Calculated properties

r²SCAN gives heavily oxygen-doped SiGe (F-43m, 1.5×10²¹ dopant atoms/cm³ on 6.25% of the germanium sites) (ordered alloy, periodic array of neutral dopants, at the undoped r2SCAN lattice, site symmetry mm2, no spin-orbit coupling) (remark: not checked against measurements; the host is distorted throughout the cell; its carriers are neither clearly free nor bound; the valence band edge is ill-defined) a calculated mean energy of the impurity band in the gap (above the valence band edge) of 0.46 eV, a calculated bottom of the impurity band in the gap (above the valence band edge) of 0.17 eV, a calculated top of the impurity band in the gap (above the valence band edge) of 0.91 eV, a filling of the impurity band in the gap of 0.0 %, a share on O of the impurity band in the gap of 2 % and a share on O's neighbors of the impurity band in the gap of 40 %. LAK on r²SCAN geometries gives InGaZnO4 (R3m) with Te on 11.1% of the In sites (1.4×10²¹ cm⁻³) (crystal with Ga and Zn in separate layers, periodic array of neutral dopants, at the undoped r2SCAN lattice, site symmetry m, no spin-orbit coupling) (remark: not checked against measurements; another form is close in energy, and other methods may prefer it) a calculated mean energy of the impurity band in the gap (above the valence band edge) of 0.71 eV, a calculated bottom of the impurity band in the gap (above the valence band edge) of 0.46 eV, a calculated top of the impurity band in the gap (above the valence band edge) of 0.75 eV, a filling of the impurity band in the gap of 100 %, a share on Te of the impurity band in the gap of 25 % and a share on Te's neighbors of the impurity band in the gap of 58 %. r²SCAN on r²SCAN+rVV10 geometries predicts that 2H-WSe2 (P63/mmc) substitutionally doped with silicon to 6.7×10²⁰ cm⁻³ (2.08% of the selenium sites) (bulk layered crystal, periodic array of neutral dopants, at the undoped r2SCAN+rVV10 lattice, no spin-orbit coupling) (remark: not checked against measurements) has a calculated mean energy of the impurity band in the gap (above the valence band edge) of 0.72 eV, a calculated bottom of the impurity band in the gap (above the valence band edge) of 0.66 eV, a calculated top of the impurity band in the gap (above the valence band edge) of 0.85 eV, a filling of the impurity band in the gap of 0.0 %, a share on Si of the impurity band in the gap of 26 % and a share on Si's neighbors of the impurity band in the gap of 24 %. r²SCAN predicts that InGaZnO4 (R3m) with Se on 1.56% of the O sites (7.7×10²⁰ cm⁻³) (crystal with Ga and Zn in separate layers, periodic array of neutral dopants, site beside 1 Ga and 3 Zn, at the undoped r2SCAN lattice, site symmetry 3m, no spin-orbit coupling) (remark: not checked against measurements; another form is close in energy, and other methods may prefer it; the valence band edge is ill-defined) has a calculated mean energy of the impurity band in the gap (above the valence band edge) of 0.33 eV, a calculated bottom of the impurity band in the gap (above the valence band edge) of 0.18 eV, a calculated top of the impurity band in the gap (above the valence band edge) of 0.44 eV, a filling of the impurity band in the gap of 100 %, a share on Se of the impurity band in the gap of 32 % and a share on Se's neighbors of the impurity band in the gap of 17 %. TASK on r²SCAN geometries predicts that ZnO (P63mc) with Ta on 1.39% of the Zn sites (5.9×10²⁰ cm⁻³) (periodic array of neutral dopants, at the undoped r2SCAN lattice, site symmetry 3m, no spin-orbit coupling) (remark: not checked against measurements; another form is close in energy, and other methods may prefer it) has a calculated mean energy of the impurity band in the gap (above the valence band edge) of 1.42 eV, a calculated bottom of the impurity band in the gap (above the valence band edge) of 1.25 eV, a calculated top of the impurity band in the gap (above the valence band edge) of 1.46 eV, a filling of the impurity band in the gap of 100 %, a share on Ta of the impurity band in the gap of 3 % and a share on Ta's neighbors of the impurity band in the gap of 1 %.